Q: What does HSE give for SnPb2SSeTe in Amm2?
A: The heat of formation is -0.44 eV/atom.

Task: estimate the r²SCAN result for MgGe2Zn4O7 in R3m.
Answer: heat of formation -1.45 eV/atom

Task: estimate the MACE-MPA-0 (machine-learned potential) result for monoclinic PdPt₇Ge₂ (palladium platinum germanide) in Cm.
Answer: heat of formation -0.25 eV/atom

Q: What does r²SCAN give for triclinic ordered Au₂SnSe₁.₅S₀.₅Te in P1?
A: The heat of formation is -0.15 eV/atom.

Q: What does PET-MAD-S 1.6 (machine-learned potential) give for rhombohedral TiW₂N₃ (titanium tungsten nitride) in R32?
A: The heat of formation is -0.90 eV/atom.

Q: What does PET-OMAD-S (machine-learned potential) give for orthorhombic In₂GaSb₃ (indium gallium antimonide) in Imm2?
A: The heat of formation is -0.08 eV/atom.

Task: estimate the HSE result for orthorhombic Hf₃NbCN₃ in Pmmm.
Answer: heat of formation -1.45 eV/atom

Task: estimate the DFT-LDA result for orthorhombic ordered HgS₀.₂₅Se₀.₂₅Te₀.₅ in Amm2.
Answer: heat of formation -0.15 eV/atom

Q: What does RPA@r2SCAN give for hexagonal PtNi₂Cu₃ intermetallic in P6̄m2?
A: The heat of formation is 0.00 eV/atom.

Q: What does MACE-MPA-0 (machine-learned potential) give for hexagonal HfV₂B₆ (hafnium vanadium boride) in P6/mmm?
A: The heat of formation is -0.78 eV/atom.

Q: What does DFT-LDA give for monoclinic YLuSi₂O₇ in C2 (remark: doubtful: it includes the strain energy of another functional's geometry)?
A: The heat of formation is -3.61 eV/atom.

Q: What does MS-B86bl give for orthorhombic TiSi₃O₈ in Pmmm?
A: The heat of formation is -2.56 eV/atom.

Task: estimate the HSE result for Li2SiSe3 in Cc.
Answer: heat of formation -0.99 eV/atom

Task: estimate the PET-OMat-S (machine-learned potential) result for triclinic ordered ScTe₁.₇₅Se₀.₂₅ in P1.
Answer: heat of formation -1.02 eV/atom

Q: What does HSE give for cubic MgTiAuCu intermetallic in F4̄3m (remark: doubtful: it includes the strain energy of another functional's geometry)?
A: The heat of formation is -0.28 eV/atom.

Task: estimate the GGA-PBEsol result for tetragonal HfTaW₂Mo₄ intermetallic in P4/mmm.
Answer: heat of formation -0.10 eV/atom

Task: estimate the MS2 result for ZrZn3 in P63/mmc (remark: doubtful: it includes the strain energy of another functional's geometry).
Answer: heat of formation -0.32 eV/atom

Task: estimate the PET-OMAD-S (machine-learned potential) result for trigonal BaLaCd₂Zn₂ intermetallic in P3̄m1.
Answer: heat of formation -0.29 eV/atom

Task: estimate the r²SCAN result for hexagonal BaZnOTe in P6₃mc.
Answer: heat of formation -1.86 eV/atom

Task: estimate the GGA-PBEsol result for Cu2HfSe3 in P21/m.
Answer: heat of formation -0.70 eV/atom

Q: What does PET-OMat-S+D3(BJ) (machine-learned potential) give for monoclinic CdBiS₂Br in C2/m?
A: The heat of formation is -0.74 eV/atom.

Q: What does rSCAN give for CuPtNiAl3 in P4mm (remark: doubtful: it includes the strain energy of another functional's geometry)?
A: The heat of formation is -0.63 eV/atom.

Q: What does vdW-DF3-opt2 give for hexagonal tantalum trialuminide in P6₃/mmc?
A: The heat of formation is -0.13 eV/atom.
In the lab, TaAl3 (I4/mmm) shows a formation enthalpy of -26.1 kcal/mol (298 K).

Q: What does HSE give for cubic ZrTaV₄ intermetallic in F4̄3m?
A: The heat of formation is 0.01 eV/atom.